First-principles data

(100) orthorhombic CaMoO3 surface, terminated by 2 O, with Ca beneath | DFT-r2SCAN | μ_loc (topmost Mo atoms) 0.71 μ_B
(101) AgBi2F12 surface (No. 2), F-terminated, with F and F beneath | r²SCAN+rVV10 | μ_loc (topmost Ag atoms) 0.58 μ_B
EuPd2Si2 (I4/mmm), (103) surface, ending in Pd over Si | DFT-r2SCAN | μ_loc (topmost Eu atoms) 6.82 μ_B
(10-10) calcite-type CoCO3 surface, O-terminated, with CoCO beneath | r²SCAN+U | μ_loc (topmost Co atoms) 2.52 μ_B
V4SiSe4S4 (F-43m), (210) surface, ending in Se (out of VSe) over S (out of SeS2), V, SeS (out of SeS2), V (out of VSe) and Si | DFT-r2SCAN | μ_loc (topmost V atoms) 0.84 μ_B
CaLaTi2O6 (Pmn21), (010) surface, ending in 2 O over La | DFT-r2SCAN | μ_loc (topmost Ti atoms) 0.23 μ_B
Ti2CrRh (P4/mmm), (100) surface, ending in half a plane of Ti over CrRh | DFT-r2SCAN | μ_loc (topmost Ti atoms) 0.63 μ_B
(100) LuNiO3 surface (No. 74), terminated by a half-occupied layer of O, with LuNiO beneath | DFT-r2SCAN | μ_loc (topmost Ni atoms) 0.93 μ_B
(010) BaMnP2O7 surface (No. 2), terminated by 2 O, with Mn beneath | r²SCAN+U | μ_loc (topmost Mn atoms) 4.23 μ_B
CaIr2O6 (Pnma), (100) surface, ending in 2 O over O | DFT-r2SCAN | μ_loc (topmost Ir atoms) 0.01 μ_B
(10-10) Fe5Si surface (No. 164), terminated by 2 Fe, with FeSi beneath | DFT-r2SCAN | μ_loc (topmost Fe atoms) 2.87 μ_B
TaFe2 (P63/mmc), (10-11) surface, ending in half a plane of Fe over 2 Fe | DFT-r2SCAN | μ_loc (topmost Fe atoms) 2.81 μ_B